{"compound": "the gas-phase ligand exchange Cu(acac)2 + SiH2I2 → Cu(acac)I + SiH2IOC(CH3)(CHC(CH3)(O))", "system": "acac: acetylacetonate", "method": "PBE0-D3(BJ)//ωB97X-D3(BJ)", "remark": "not checked against measurements; part of the path wasn't followed, so the barrier may be higher", "transition-state enthalpy at 298 K (relative to the separated reactants, doublet path) [kJ/mol]": 28.3}
{"compound": "gas-phase formation of Ta(NH2)2I3 and HI from Ta(NH2)I4 and NH3 by protonolysis", "method": "PBE0-D3(BJ)//ωB97X-D3(BJ)", "remark": "the same calculation in ωB97M-V missed its lab check on activation energies", "transition-state enthalpy at 298 K (relative to the separated reactants, singlet path, step 2 of 2) [kJ/mol]": 9.5}
{"compound": "the gas-phase oxygen transfer Ir(CH2CHCH2)(CO)3 + N2O → IrO(CH2CHCH2)(CO)3 + N2", "method": "PBE0-D3(BJ)//ωB97X-D3(BJ)", "remark": "the same calculation in ωB97M-V missed its lab check on activation energies; a far lower saddle may exist", "transition-state enthalpy at 298 K (relative to the separated reactants, singlet path, step 1 of 2) [kJ/mol]": 197.2}
{"compound": "the gas-phase ligand exchange Ta(N(CH3)2)5 + SiH2Cl2 → TaH(N(CH3)2)4 + SiHCl2N(CH3)2", "method": "PW6B95-D3(BJ)//ωB97X-D3(BJ)", "remark": "not checked against measurements", "transition-state enthalpy at 298 K (relative to the separated reactants, singlet path, step 2 of 2) [kJ/mol]": -6.9}
{"compound": "ligand-exchange pathway from ReF6 + Al(CH3)2Cl to ReClF5 + Al(CH3)2F in the gas phase", "method": "ωB97M-V//ωB97X-D3(BJ)", "remark": "not checked against measurements; strong spin-orbit coupling is left out", "transition-state enthalpy at 298 K (relative to the separated reactants, doublet path, step 2 of 2) [kJ/mol]": -12.9}
{"compound": "vapor-phase exchange reaction [Rh(acac)(cod)] + SiCl4 → [Rh(cod)Cl] + SiCl3OC(CH3)(CHC(CH3)(O))", "system": "acac: acetylacetonate, cod: 1,5-cyclooctadiene", "method": "ωB97M-V//ωB97X-D3(BJ)", "remark": "not checked against measurements", "transition-state enthalpy at 298 K (relative to the separated reactants, singlet path, step 1 of 2) [kJ/mol]": 35.7}
{"compound": "ligand-exchange pathway from TaI5 + BCl3 to TaClI4 + BCl2I in the gas phase", "method": "ωB97M-V//ωB97X-D3(BJ)", "remark": "not checked against measurements", "transition-state enthalpy at 298 K (relative to the separated reactants, singlet path, step 2 of 2) [kJ/mol]": 13.2}
{"compound": "the gas-phase ligand exchange Co(CH2CHCH2)(CO)3 + TiCl4 → CoCl(CO)3 + Ti(CH2CHCH2)Cl3", "method": "PW6B95-D3(BJ)//ωB97X-D3(BJ)", "remark": "not checked against measurements", "transition-state enthalpy at 298 K (relative to the separated reactants, triplet path, step 1 of 2) [kJ/mol]": 82.7}
{"compound": "ligand-exchange pathway from RuOF4 + Al(CH3)2Cl to RuOClF3 + Al(CH3)2F in the gas phase", "method": "PW6B95-D3(BJ)//ωB97X-D3(BJ)", "remark": "not checked against measurements", "transition-state enthalpy at 298 K (relative to the separated reactants, singlet path, step 1 of 2) [kJ/mol]": -43.5}
{"compound": "the gas-phase ligand exchange Mo(CH2CHCH2)Cp(CO)2 + AlH(CH3)2 → MoHCp(CO)2 + Al(CH2CHCH2)(CH3)2", "method": "PBE0-D3(BJ)//ωB97X-D3(BJ)", "remark": "not checked against measurements", "transition-state enthalpy at 298 K (relative to the separated reactants, singlet path, step 2 of 2) [kJ/mol]": 64.7}
{"compound": "gas-phase ligand exchange Cu(dmap)2 + AlH(CH3)2 → CuH(dmap) + Al(dmap)(CH3)2", "system": "dmap: 1-dimethylamino-2-propoxide", "method": "r2SCAN-D4//ωB97X-D3(BJ)", "remark": "not checked against measurements", "transition-state enthalpy at 298 K (relative to the separated reactants, doublet path, step 2 of 2) [kJ/mol]": -112.5}
{"compound": "gas-phase ligand exchange Rh(EtCp)(CO)2 + AlH3 → RhH(CO)2 + AlH2(EtCp)", "method": "ωB97M-V//ωB97X-D3(BJ)", "remark": "not checked against measurements", "transition-state enthalpy at 298 K (relative to the separated reactants, singlet path, step 1 of 2) [kJ/mol]": 12.0}